r²SCAN gives FeCoPBr (Pmm2) (remark: doubtful: it includes the strain energy of another functional's geometry) a formation enthalpy of 0.10 eV atom⁻¹.
GW (G0W0 from HSE06) gives SnS2O8 (C2/m) (pressurized to 1 GPa) a computed lowest direct band-gap energy E_dir of 6.503 eV.
PET-OMat-S (machine-learned potential) predicts that TaZrCo4Mo2 (P-4m2) (remark: without LO-TO splitting) has a highest optical phonon frequency at Γ of 236 cm-1.
MS1 predicts that Sc2InO (R-3m) (at 4.5 GPa) has a N(E) within ~0.2 eV of E_F of 0.293 states/eV per atom and an average Fermi velocity of 5.113 10⁵ m/s.
r²SCAN gives Mg3Cd3SSe5 (P3m1) a density of 4.303 g/cm^3, a mean nearest-neighbour distance of 2.573 angstrom, an a of 4.248 angstrom, a cell length c of 20.67 angstrom and an average distance from the Mg site to its 4 nearest neighbors of 2.555 angstrom.
r²SCAN predicts that TiMo2Al2 (P4/mbm) (-2.4% biaxial strain in the (110) plane) has a cell volume per atom of 15.0 Å3/atom.
r²SCAN gives Au3Cu7 (C2/m) (+1.2% uniaxial strain along [100]) a N(E) within ~0.2 eV of E_F of 0.274 states/eV per atom, an E(ε) − E(0) of 0.813 meV atom⁻¹ and a uniaxial stress (tension positive) of 1.444 GPa.
SOGGA gives Ga4NP2As (Cm) (+3% [001] uniaxial strain) an E(ε) − E(0) of 6.801 meV atom⁻¹ and a uniaxial stress (tension positive) of 3.997 GPa.
GGA-PBEsol gives ordered Hf0.5Zr0.5B (P4/mmm) a C13 of 61.51 GPa, a C33 of 406.2 GPa, a C44 of 52.04 GPa, a Poisson's ratio (Voigt–Reuss–Hill average) of 0.288, a polycrystalline longitudinal sound velocity of 5.830 km/s and an aggregate shear-wave velocity V_S of 3.180 km/s.
GW (G0W0 from PBE) gives strontium gallium oxide (SrGa2O4) (Pnma) (lattice fixed to that of CaGa2O4) a computed lowest direct band-gap energy E_dir of 5.223 eV.
PET-OMat-S (machine-learned potential) predicts that intermetallic Ti2CuAl (Pmmm) has an arithmetic mean of the Voigt and Reuss shear moduli of 54.44 GPa, a Young's modulus (Voigt–Reuss–Hill average) of 141.0 GPa, a Poisson's ratio (Voigt–Reuss–Hill average) of 0.295, a polycrystalline longitudinal sound velocity of 6.066 km/s, an aggregate shear-wave velocity V_S of 3.272 km/s and an elastic-constant Debye temperature T_D of 438.9 K.
mBEEF gives zirconium tantalum cobalt silicide (ZrTaCoSi2) (I-4m2) a formation enthalpy of -0.42 eV atom⁻¹.
GGA-PBEsol predicts that calcium zirconium tungsten oxide (CaZrWO6) (P312) has an average electronic part of the relative permittivity of 4.490, a direction-averaged n(0) of 2.119 and a refractive index difference n_e − n_o of -0.366.
r²SCAN gives In5Ga2AlN8 (P3m1) (+2.25% shear strain between [1-100] and [11-20]) a computed lowest direct band-gap energy E_dir of 0.471 eV.
r²SCAN predicts that vanadium mercury nitride (V3HgN2) (P6_3/mmc) has a N(E) within ~0.4 eV of E_F of 0.711 states/eV per atom.
PET-OMat-S (machine-learned potential) gives silver zinc scandium selenide (AgZn2ScSe4) (Pm) (remark: without LO-TO splitting) a highest optical phonon frequency at Γ of 284 cm-1.